Simulation summary

[r²SCAN+D3(BJ)] monoclinic ordered LaTa0.5Nb0.5O4 [Cm, monoclinic] (remark: doubtful: it includes the strain energy of another functional's geometry): energy of mixing from LaTaO4 and LaNbO4 in the Cmc21 structure = 0.431 meV/atom